Simulation summary

Ti₂CdZnO₆ (space group R3, #146), superlattice, 1/1 stacking | WC | direction-averaged hole mass mh (harmonic mean) 1.731 m_e
LiCu3 (space group I4/mmm) | r²SCAN+SOC | mean density of states in a window of roughly ±0.4 eV centred on EF 0.276 states/eV per atom
GaCoCr (space group I4mm, #107) | PBEsol | atomic volume 12 Å³ per atom
monoclinic cobalt monogermanide | PET-OMat-S (machine-learned potential) | atomic volume 13 Å³ per atom
Ga₂Mn₂Se₅, free-standing 2D crystal | r²SCAN+rVV10 (remark: not the ground state) | theoretical band gap 0.0 eV
AuAgTa₆ (space group P4/mmm, #123), superlattice, 1/1 stacking | HSE06 | theoretical band gap 0.0 eV
gallium(II) selenide, free-standing 2D crystal, double layer, interlayer rotation 180°, Se–Se eclipsed across the interface | r²SCAN+D4 | binding energy per unit area between the two layers 0.139 J/m2
Cd₅ZnS₂Te₄ (space group P3m1, #156) | r2SCAN | electron effective mass 0.12 m_e
HfSnPb (space group C2/m), 2 + 2 superlattice | PET-MAD-S 1.6 (machine-learned potential) | polycrystalline shear modulus in the Voigt-Reuss-Hill approximation 24.61 GPa | Young's modulus (Voigt–Reuss–Hill average) 66.71 GPa | VRH Poisson's ratio 0.355 | longitudinal sound speed in the polycrystalline material 3.064 km s⁻¹ | transverse elastic wave velocity in the polycrystal 1.451 km s⁻¹ | θD from elastic constants 168.8 K
AlMgZn₂Y₄ (space group P4/mmm, #123), superlattice, 2/2 stacking | PET-OMAD-S (machine-learned potential) | E_f -0.3 eV/atom
yttrium disulfide (space group Immm, #71) | HSE06 | theoretical band gap 2.2 eV
PdCoSi₂ (space group Pmn2₁, #31), superlattice, 2/2 stacking | MACE-MPA-0 (machine-learned potential) | K0 163 GPa